formula; symmetry; case; functional; ε⊥ (normal to the (0001) plane) [%]
delta′-NbN; -; +1% biaxial strain in the (0001) plane; DFT (r2SCAN); -0.495
MoSSe; P-6m2; +1.5% biaxial strain in the (0001) plane; PBE+D3(BJ); -0.545
TaNbTe4; P-6m2, #187; -2% biaxial strain in the (0001) plane; rev-vdW-DF2; 0.902
LaAl3C3; P63/mmc; -2.4% biaxial strain in the (0001) plane; DFT-PBEsol; 1.080